Computed values

Compound, System, Theory, Remark, Transition-state energy referenced to the vapour-phase reactant [eV]
Mo(C6H6)2* dissociation into Mo(C6H6)* and C6H6* on H-precovered Mo(110) (4.6 H/nm²), 1.75 nm² cell, RPBE//rev-vdW-DF2, "a lower path, on which other bonds change too, may exist; the path may rise further; any barrier to entering the layer is left out; only an estimate, as no saddle converged", 0.81
reaction Ru(acac)2(CO)2* → Ru(acac)(CO)2* + acac* on Ru(0001) precovered with 1.9 acac per nm², "1.59 nm² cell, acac: acetylacetonate", optB88-vdW//rev-vdW-DF2, the same calculation in rev-vdW-DF2 missed its lab check on clean surfaces' barriers; a lower path may have been missed; any barrier to entering the layer is left out; DFT didn't follow the whole path, -1.46
splitting of surface-bound N2H4 into 2 surface-bound NH2 fragments on the (111) face of rhodium already carrying 4.0 NH per square nanometer, 1.01 nm² cell, rev-vdW-DF2, this method missed its lab check on clean surfaces' barriers; any barrier to entering the layer is left out, -0.78